Computed values

r²SCAN predicts that ZnZr3 (P-6m2) has an ab-plane ρ × λ of 10.57 10⁻¹⁶ Ω m² and a ρ × λ parallel to the c axis of 13.87 10⁻¹⁶ Ω m².
GGA-PBEsol gives Ba2Nb2O7 (C2/m) (+3% uniaxial strain along [010], other dimensions held) a computed E_gap of 4.29 eV.
PET-OMAD-S (machine-learned potential) gives Sc3HgGa2 (P4/mmm) a shear modulus (VRH average) of 33.01 GPa, an E_VRH of 87.17 GPa, a second-order elastic constant C11 of 98.10 GPa, a second-order elastic constant C12 of 68.92 GPa, a second-order elastic constant C13 of 74.92 GPa and a second-order elastic constant C33 of 94.36 GPa.
LDA predicts that Sc3AlPb (Pm-3m) (remark: without LO-TO splitting) has an ω_max(Γ) of 456 1/cm.
PBEsol0+SOC gives CaAsH (P21/m) a computed lowest direct bandgap of 1.690 eV, a shear modulus (VRH average) of 27.70 GPa, an E_VRH of 68.65 GPa, a ν_VRH of 0.239, a longitudinal wave speed cL in a polycrystal of 4.826 km/s and a polycrystalline shear wave velocity of 2.825 km/s.
PET-OMAD-S (machine-learned potential) gives Al2NP (Pmc21) (at 12 GPa) a lattice thermal conductivity at 300 K, averaged over x, y and z of 40.73 W/(m K) and a Tr(κL)/3 at 300 K with zero isotopic mass variance of 40.74 W/(m K).
HSE predicts that Ti6AlSi (P-6m2) has a computed E_gap of 0.00 eV.
TASK gives Cu2HgGeS2Se2 (C2) a hole conductivity effective mass (directional harmonic mean) of 0.234 m_0.
HSEsol gives BaCd2S3 (Immm) an effective mass of electrons of 0.17 m_0.
LDA gives Pb3CdSeTe3 (Amm2) a lowest zone-centre optic mode frequency (negative when imaginary) of 29.63 1/cm.
GGA-PBEsol gives Rb2VF4 (I4/mmm) (+1% biaxial strain in the (001) plane, other dimensions held) a highest Γ-point phonon frequency of the simulation cell of 471.7 1/cm, a largest atomic spin magnetic moment of 2.327 Bohr magnetons, a strain energy Es of 1.329 meV atom⁻¹ and a direction-averaged in-plane stress σip (positive for tension) of 1.236 GPa.
r²SCAN gives Zn2Cd4SeTe5 (P3m1) (+1.5% biaxial strain in the (0001) plane) a computed lowest direct bandgap of 0.968 eV.
LDA gives Pt2CuZn (Pmmm) (remark: doubtful: it includes the strain energy of another functional's geometry) a ΔEf of -0.34 eV per atom.
HISS+SOC gives SrPdCu4 (F-43m) a volume of 16.0 Å3/atom.
r²SCAN+D3(BJ) predicts that MgH4O2I2 (C2/m) has a ΔEf of -1.25 eV per atom.
PET-OMAD-S (machine-learned potential) gives CaAuPtGe2 (I-4m2) a second-order elastic constant C44 of 20.46 GPa, a ν_VRH of 0.417, a longitudinal wave speed cL in a polycrystal of 3.440 km/s, a polycrystalline shear wave velocity of 1.301 km/s and a Debye temperature ΘD from the average sound velocity of 164.1 K.
r²SCAN gives BaTl2 (Imma) a lowest zone-centre optic mode frequency (negative when imaginary) of 23.85 1/cm.
HSE predicts that Fe3PdC (Pm-3m) (remark: without LO-TO splitting) has an ω_max(Γ) of 734 1/cm.
r²SCAN+SOC predicts that TaW5Mo2 (I4/mmm) has a computed E_gap of 0.00 eV.
HSE predicts that RhPtAl2 (P4/mmm) (remark: without LO-TO splitting) has an ω_max(Γ) of 329 1/cm.
r²SCAN predicts that InGa2BP4 (R3m) has a computed E_gap of 0.35 eV.
mBEEF predicts that Lu3SeP2 (Immm) has a computed E_gap of 0.00 eV.
GGA-PBEsol predicts that Ti3WIn2 (P4/mmm) (remark: without LO-TO splitting) has an ω_max(Γ) of 299 1/cm.
PBEsol+D3(BJ) gives CuAgGa2Br8 (C2) a mixing energy relative to CuGaBr4 and AgGaBr4 in the I-4 structure of 2.817 meV atom⁻¹.